Simulation summary

HSE06 gives monoclinic CsVBr₆ (C2/m, #12) (same cell size and shape as CsVCl₆) (remark: doubtful) a calculated bandgap of 1.2 eV.
PBEsol gives RbBaP (F-43m) a calculated bandgap of 0.9 eV.